{"formula": "Sc:Hf0.5Zr0.5O2 in the antipolar Pbca phase, 6.25 cation% Sc, with compensating V_O on 1.56% of O sites", "case": "Hf15Zr15Sc2O63 SQS supercell, one configuration, matched to the polar phase's (001) plane at -1% biaxial strain, own lowest-energy orientation", "xc": "DFT (PBEsol)", "remark": "not checked against measurements", "ΔE vs. polar Pca21 film [meV per formula unit]": -15.8}
{"formula": "gas-phase dissociative ionization e⁻ + HfI(NMe2)3 → HfI(NMe2)2 + NMe2⁺ + 2 e⁻", "xc": "B2GP-PLYP-D3(BJ)//ωB97X-D3(BJ)", "remark": "not checked against measurements; a ground state's spin is unsure; the ion is taken intact, though it has a lower isomer", "thermochemical reaction threshold ΔE(0 K) [eV]": 13.20}
{"formula": "gaseous HfEtCl3", "case": "name: trichloro(ethyl)hafnium", "xc": "B2GP-PLYP-D3(BJ)//ωB97X-D3(BJ)", "remark": "not checked against measurements", "first vertical ionization energy [eV]": 9.89, "adiabatic ionization energy (AIE) [eV]": 9.04, "EA_vert [eV]": 0.04, "AEA [eV]": 0.68, "vertical detachment energy of the anion [eV]": 1.73}
{"formula": "thermal ALD of Rh on Rh(211) from Rh(CH2CHCH2)(CO)2, then N2H4", "case": "doses: 10 Pa for 2 s then 100 Pa for 10 s, with 5 s purges", "xc": "a mean-field microkinetic model on r2SCAN+rVV10//rev-vdW-DF2 (worse than guessing on published processes)", "remark": "this model missed its lab check; every site acts as a step edge in the model; the precursor already loosens a ligand as it lands; the model has no sink for the precursor's carbon, so any that stays limits growth; no sign that the precursor is stable; the slab's lower magnetic state isn't used", "maximum deposition temperature within the ALD window, scanned from 50 to 400 °C [°C]": 400}
{"formula": "the gas-phase ion-pair formation e⁻ + TiClBr → TiCl⁺ + Br⁻ + e⁻", "xc": "r2SCAN-D4//ωB97X-D3(BJ)", "remark": "not checked against measurements", "thermochemical reaction threshold ΔE(0 K) [eV]": 8.22}
{"formula": "ε-ZrH2", "case": "at the r2SCAN equilibrium geometry", "xc": "PBEsol + Boltzmann transport with a constant mean free path", "remark": "not checked against measurements", "transverse ordinary magnetoresistance Δρ/ρ0 (three-axis mean, B × mean free path = 100 T·nm) [%]": 1.6, "transverse ordinary magnetoresistance Δρ/ρ0 (three-axis mean, B × mean free path = 1000 T·nm) [%]": 71, "orbital Δρ∥/ρ0 averaged over three axes at Bℓ = 100 T·nm [%]": 0.89, "orbital Δρ∥/ρ0 averaged over three axes at Bℓ = 1000 T·nm [%]": 24}
{"formula": "amorphous InGaZnO4 quenched at 270 K/ps", "case": "In atom (bonded to 5 O at 2.05 to 2.34 Å), quenched sample no. 5, free of defects", "xc": "LAK on r2SCAN geometries", "remark": "such values missed their lab check, which had only other elements; a learned potential made the glass", "quadrupole coupling constant C_Q of ¹¹⁵In [MHz]": 154}
{"formula": "CH3CCC(CH3)O adsorbed on the Co/Si termination of CoSi2(110)", "xc": "detailed balance with unit sticking on RPBE//rev-vdW-DF2", "remark": "the same calculation in rev-vdW-DF2 missed its lab check on binding energies", "log10 of the desorption rate constant in s⁻¹ at 200 °C": 1.9, "log10 of the desorption rate constant in s⁻¹ at 300 °C": 5.0, "log10 of the desorption rate constant in s⁻¹ at 400 °C": 7.2}
{"formula": "diamond-cubic Ge", "sg": "Fd-3m", "case": "Au on Ge's site, charge -1, no free-carrier scattering, 1e20 defects/cm³", "xc": "HSE06 (partly with r2SCAN force constants) + T-matrix and Boltzmann transport", "remark": "the same calculation in r2SCAN missed its lab check on dopants that give free carriers; rough, as its electronic state depends on the k-points; the force constants are rough", "κ_lat(200 K) [W/m-K]": 30.0, "κ_lat(400 K) [W/m-K]": 19.6, "κ_lat(600 K) [W/m-K]": 14.9}
{"formula": "monoclinic HfO2", "sg": "P21/c", "case": "W on Hf's site, net spin 1 μB at charge +1 and 2 μB at charge 0", "xc": "DD-r2SCAN", "remark": "such values missed their lab check", "vertical emission energy for recombination of a conduction band electron with the defect in charge state +1 [eV]": 1.76, "vertical photoionization energy for electron emission from charge state 0 [eV]": 3.81}
{"formula": "non-crystalline silicon oxycarbide containing 9 atom % C but no H (simulation cell Si42C10O64)", "case": "one CO2 molecule", "xc": "transition-state theory on r2SCAN on r2SCAN+rVV10 geometries", "remark": "not checked against measurements; the glass is a bond-switching model; may hold only below about 10^3 Pa; for the intact gas, which may also react with the glass; uncertain by an order of magnitude or more; a real film may be far more permeable; in some cells one of the path's saddles is unconfirmed, so the barrier may be too low", "log10 P (P in mol m⁻¹ s⁻¹ Pa⁻¹, dilute gas, 25 °C, median of 5 cells)": -27.7}
{"formula": "amorphous Ga-Zn oxide (Ga:Zn = 5:1)", "case": "O atom (neighbours Ga at 1.83 Å (which has 3 O), Ga at 1.87 Å (4 O), Zn at 1.89 Å (4 O); 3.31 Å from the defect) at an O vacancy (charge +1; the missing O was bonded to 3 Ga and 1 Zn; nearest metals Ga at 1.6 Å, Zn at 2.2 Å, Ga at 2.5 Å, Ga at 2.5 Å and Ga at 3.2 Å)", "xc": "r2SCAN meta-GGA", "remark": "not checked against measurements; a learned potential made the glass; this form is never the stable one in HSE06", "¹⁷O isotropic hyperfine coupling constant [MHz]": -50.2, "principal ¹⁷O hyperfine coupling constant of smallest magnitude [MHz]": -38.8, "principal ¹⁷O hyperfine coupling constant of intermediate magnitude [MHz]": -38.9, "¹⁷O HFC tensor principal value of greatest magnitude [MHz]": -72.7}
{"formula": "Al2La", "sg": "Fd-3m, no. 227", "case": "complex of one La atom on an Al site and one Al vacancy", "xc": "RPBE", "remark": "not checked against measurements", "association energy (energy released on pairing) for Al vacancy and La on Al's site [eV]": 0.65}
{"formula": "GaAs", "sg": "F-43m, no. 216", "case": "C_Ga at the Ga core of the 30° Shockley partial dislocation, Burgers vector 1/6⟨112⟩, line along ⟨110⟩, glide plane (111), core structure: glide set, with its core atoms paired along the line, one defect per 16.0 Å of line", "xc": "r2SCAN meta-GGA", "remark": "not checked against measurements", "charge transition level ε(+1/0) in the bulk, relative to the VBM [eV]": 0.85}
{"formula": "monoclinic P21/c Hf0.5Zr0.5O2 with 6.25% cation-site Al doping and 1.56% of O sites vacant for charge compensation", "case": "Hf15Zr15Al2O63 SQS supercell, one configuration, matched to the polar phase's (001) plane at 0% biaxial strain, own lowest-energy orientation", "xc": "HSE06 on r2SCAN+rVV10 geometries", "remark": "not checked against measurements", "highest occupied level relative to that of the polar Pca2_1 film, aligned at the anions [eV]": -0.02, "conduction-band-minimum shift from the polar Pca21 film's value, anion-aligned [eV]": 0.19}
{"formula": "Σ85 (13 1 0)[001] symmetric tilt grain boundary in bcc W", "xc": "r2SCAN meta-GGA", "remark": "not checked against measurements", "separation energy [J m-2]": 6.98}
{"formula": "loss of one O atom from adsorbed MoOBr4 to the Mo(321) surface, leaving MoBr4* and O*", "xc": "r2SCAN+rVV10//rev-vdW-DF2", "remark": "the same calculation in rev-vdW-DF2 missed its lab check; only an estimate, as no saddle converged; further bonds break past the saddle", "activation barrier relative to the adsorbed reactant [eV]": 0.31, "transition-state energy relative to the gas-phase reactant [eV]": -7.03}
{"formula": "H-containing amorphous SiBCN (8 at.% H, simulated as Si28B24N54C8H10)", "case": "reaction Si-C + HBr → Si-Br + H-C of one molecule with one Si-C bond, at one 1.77 Å bond picked for a low product, with the attacked Si bonded to 2 N and 1 C, and the leaving C to 1 B and 2 Si at angles of 110° and 117° to the bond", "xc": "PBE0-D3(BJ) on r2SCAN+rVV10 geometries", "remark": "the same calculation in r2SCAN+rVV10 missed its lab check on reaction energies; the glass is a bond-switching model; other bonds change too; this glass's gap and easiest reactions may be those of defects; the molecule splits at another bond first; the attacked bond doesn't fully break", "product-state energy with the free molecule plus empty glass as the zero of energy (negative = more stable) [eV]": -2.86}
{"formula": "Hf2Si", "sg": "I4/mcm", "xc": "r2SCAN with spin–orbit coupling + Boltzmann transport", "remark": "the same calculation in r2SCAN missed its lab check", "ρa(295 K), phonon-limited [micro-ohm cm]": 34.1, "electrical resistivity due to phonon scattering at 295 K, current along c [micro-ohm cm]": 14.3, "average electrical resistivity over crystal directions at 295 K, phonon scattering only [micro-ohm cm]": 23.3}
{"formula": "interstitial oxygen just below the copper (111) surface", "case": "2.0 O atoms/nm², lowest-energy site 2.15–4.3 Å below the surface", "xc": "r2SCAN+rVV10 on rescaled rev-vdW-DF2 geometries", "remark": "the same calculation in rev-vdW-DF2 missed its lab check on pure metals", "O absorption energy relative to H2O(g) − H2(g) (negative if exothermic) [eV]": 2.42, "ΔE relative to on-surface O [eV]": 1.82}
{"formula": "gaseous GaH(NH2)", "case": "name: amidohydridogallium", "xc": "binary-encounter-Bethe (BEB) theory on Hartree-Fock orbitals with an ωB97M-V threshold", "remark": "not checked against measurements", "peak total electron-impact ionisation cross-section [Å²]": 6.20, "E(σ_max) for electron-impact ionization [eV]": 72}
{"formula": "loss of one O atom from adsorbed CH2C(C)C(C)CH2O to the Ru(0001) surface, leaving CH2C(C)C(C)CH2* and O*", "xc": "harmonic transition-state theory on rev-vdW-DF2", "remark": "this method missed its lab check on barriers", "log10(kf/s⁻¹) at 200 °C": 8.6, "log10(kf/s⁻¹) at 300 °C": 9.4, "log10(kf/s⁻¹) at 400 °C": 10.0, "log10 kb (s⁻¹ per site, unit coverages) at 300 °C": -1.6}
{"formula": "aqueous cleavage of the Si-N bond of Si(OPO(OH)2)(OH)2-NHSiH3 (a cluster model of nitride in phosphoric acid) by OH⁻", "case": "associative attack at 1 molar etchant, with 3 more water molecules included explicitly", "xc": "ωB97M-V/SMD//B3LYP-D4", "remark": "this method missed its lab check", "electronic energy ΔE of the prereaction complex referenced to the free reactants [kJ/mol]": -173.0, "electronic energy of TS1 (Si–O bond formation and H transfer) relative to the separated reactants [kJ/mol]": -118.2, "Eel(adduct intermediate) − Eel(separated reactants) [kJ/mol]": -185.5, "electronic energy of the second transition state (Si–N bond breaking) with respect to the isolated reactants [kJ/mol]": -160.3, "electronic energy of the post-reactive complex measured from the reactants at infinite separation [kJ/mol]": -198.2}
{"formula": "the reaction Ir(CH2CHCH2)3* → Ir(CH2CHCH2)2* + CH2CHCH2* on Al/Ir-terminated IrAl(110)", "xc": "RPBE//rev-vdW-DF2", "remark": "this method puts whole depositions too far uphill; a bond is so stretched that an adsorbate may be little more than its pieces", "ΔrE for separately adsorbed species [eV]": -1.94}